Simulation summary

With PBEsol on HSE06 geometries, we obtain for a silver substitutional in germanium (at the measured lattice, charge -2, spin 1/2, about Cs symmetry, nucleus: Ge with 4 Ge at 2.43 to 2.46 Å, 6.17 Å from the atom with the most spin) (remark: probably depends on the cell's size; sensitive to the k-mesh; the isotropic part lacks core polarization) an isotropic ⁷³Ge hyperfine coupling a of -4.64 MHz and an axial ⁷³Ge hyperfine coupling b (A∥ = a + 2b) of -0.80 MHz.
With PBEsol on HSE06 geometries, we obtain for Y on Ge's site in alpha-quartz GeO2 (P3121) (charge 0, spin 1/2, about C1 symmetry, nucleus: Ge with 4 O at 1.73 to 1.74 Å, 4.43 Å from the atom with the most spin) (remark: a lower, rearranged state exists; the isotropic part lacks core polarization) an isotropic ⁷³Ge hyperfine coupling a of 1.24 MHz and an axial ⁷³Ge hyperfine coupling b (A∥ = a + 2b) of -0.02 MHz.